compound	symmetry	functional	remark	result
CHf4N3	R-3m	r2SCAN	-	states at Fermi level with spin-orbit coupling 0.26 per eV per atom; cohesive energy with spin-orbit coupling 7.47 eV/atom
AgBr8Cd2Cs3	P-3m1	r2SCAN+rVV10 shifted to the HSE06 gap	-	onset of direct absorption at 1 per μm 3.80 eV; computed onset above band gap 0.53 eV; onset of direct absorption at 10 per μm 4.47 eV; direct absorption at 589 nm 0.00 per μm; efficiency of an ideal solar cell 0.5 μm thick by direct absorption 0.7 %
Co3Zn2Ge2	R-3m	r2SCAN	metallic, and in good metals electrons carry most of the heat	bulk over shear modulus 2.12; longitudinal sound speed 5.39 km/s; transverse sound speed 2.90 km/s; mean sound speed 3.24 km/s; Debye temperature 414 K; minimum lattice thermal conductivity 1.1 W/(m K)
NS3Te3Y8	R-3m	r2SCAN+rVV10	-	electrons per atom (filled shells, Y 4d) 2.0; band centre from the Fermi level (filled shells, Y 4d) -2.71 eV; electrons per atom (filled shells, N 2p) 4.1; band centre from the Fermi level (filled shells, N 2p) -4.01 eV; electrons per atom (filled shells, Te 5s) 1.6; band centre from the Fermi level (filled shells, Te 5s) -12.51 eV
La2YFeBi	P4/mmm	r2SCAN+rVV10	-	field gradient Vzz (Fe) -9.81 ×10²¹ V/m²; field gradient's asymmetry (Fe) 0.00; field gradient Vzz (Bi) 1.17 ×10²¹ V/m²; field gradient's asymmetry (Bi) 0.00; quadrupole coupling size (Bi) 11.9 MHz; highest NQR line (Bi) 1.98 MHz
Cl4HgMn	R-3m	r2SCAN+U+rVV10	-	energy above hull 22 meV/atom; density 4.55 g/cm³; formation energy with spin-orbit coupling -1.174 eV/atom
CuSrZn11	C2/m	r2SCAN	-	energy of formation -0.14 eV per atom
BaNiZn11	C2/m	r2SCAN	-	states at the Fermi level 0.44 per eV per atom
Ca2Rh2Sr3	C2/m	r2SCAN	-	field gradient Vzz (Ca) 1.53 ×10²¹ V/m²; field gradient's asymmetry (Ca) 0.19; quadrupole coupling size (Ca) 1.51 MHz; highest NQR line (Ca) 0.323 MHz; field gradient Vzz (Rh) -0.97 ×10²¹ V/m²; field gradient's asymmetry (Rh) 0.04
Ti2V3Mn	R-3m	r2SCAN	-	states at the Fermi level per eV per atom of its element (Ti 3d) 1.04; states at the Fermi level per eV per atom of its element (V 3d) 1.11; states at the Fermi level per eV per atom of its element (Mn 3d) 0.34
Ac(BH4)3	Fm-3c	r2SCAN + SOC	-	r2SCAN gap with the coupling 5.61 eV
Co3Ga4Hf2	Fmmm	r2SCAN	-	computed band gap 0.00 eV